Simulation summary

compound & symmetry & observed & theory & density ρ [g/cm^3] & signed distance to the hull of all other phases (positive above) [meV/atom] & energy of cohesion [eV atom⁻¹] \\
\hline
CsIn4I5 & R-3m & - & r²SCAN+rVV10 & 4.67 & 68 & 2.57 \\
thallium hexafluorosilicate & Fm-3m & density = 5.72 g/cm³ & r2SCAN & 6.08 & -53 & 4.44 \\